α-Al₂O₃, magnesium-on-aluminum substitution next to a gallium-on-aluminum substitution (Mg_Al–Ga_Al), charge 0, spin 1/2, about C1 symmetry, nucleus: O with 3 Al at 1.86 to 1.95 Å and 1 Ga at 2.08 Å, 2.54 Å from the atom with the most spin; DFT-HSE06; ¹⁷O hyperfine coupling (A_xx + A_yy + A_zz)/3: -7.06 MHz; A_dip(¹⁷O) (A∥ = A_iso + 2A_dip): -9.13 MHz; oxygen-17 quadrupole coupling constant (QCC): 2.61 MHz; asymmetry parameter η: 0.54; ∫(ρ↑ − ρ↓) dV over the atom's Voronoi cell: 0.050 electrons; local s-channel spin population (PAW-sphere projection): 0.001 electrons
antipolar orthorhombic (Pbca) ZrO2 with Sn on 6.25% of the cation sites, clamped to the polar phase's (001) plane at 0% biaxial strain, in its own lowest orientation, one quasi-random Zr30Sn2O64 cell; HSE06 on r2SCAN+rVV10 geometries (remark: not checked against measurements); highest occupied state relative to that of the polar Pca2_1 film (anion alignment): -0.13 eV; CBO with respect to the polar Pca21 film, aligned at the anions: -0.13 eV